rhombohedral Ti2GaN (R-3m) by DFT-HSE06 -> D(E) averaged from about 0.2 eV below to about 0.2 eV above EF 0.290 states/eV per atom, Fermi velocity averaged over the Fermi surface 4.335 10⁵ m/s, VRH shear modulus G 112.5 GPa, E_Hill 277.6 GPa, single-crystal elastic constant C11 356.8 GPa, single-crystal elastic constant C12 79.35 GPa
monoclinic Ag2Te2Se (C2/m) by optB88-vdW -> D(E) averaged from about 0.2 eV below to about 0.2 eV above EF 0.622 states/eV per atom
monoclinic BeCd3SeTe3 (Cm), in the BeZn3SeTe3 lattice by DD-PBE0 -> calculated direct gap Eg,dir 1.859 eV
tetragonal CsKRb2Ag4Te4 (I4mm) by MACE-MPA-0 (machine-learned potential) (remark: without LO-TO splitting) -> highest Γ-point phonon frequency 123 cm^-1
Ti2TaPd (P4/mmm) by LAK -> volume per atom 17.3 Å³ per atom
tetragonal In2GaAsSb2 (P-4m2) by AM05 -> volume per atom 30.7 Å³ per atom
rhombohedral Sc2In2S (R-3m) by DFT-r2SCAN -> a 3.530 Å, lattice parameter c 31.42 Å, volumetric mass density 5.167 g/cc, average nearest-neighbor distance ⟨dNN⟩ 2.645 Å, shortest bond length from Sc to its first coordination sphere 2.529 Å, longest center-to-vertex distance in the Sc coordination polyhedron 2.529 Å
rhombohedral VZrCN (R-3m), in the VTiCN lattice by DFT-PBEsol -> ρph(300 K) in the ab plane 49.41 micro-ohm cm, c-axis resistivity due to electron-phonon scattering at 300 K 63.84 micro-ohm cm, λep 0.912, electron mean free path at 300 K 3.123 nm